DFT results

RPBE gives Mn impurity at the bcc Mo Σ9 (221)[1-10] symmetric tilt GB (1.12 solute atoms per nm²) (remark: the same calculation in r2SCAN missed its lab check) a strongest-binding-site segregation energy, relative to the most stable site in bulk Mo (negative if bound) of -1.11 eV.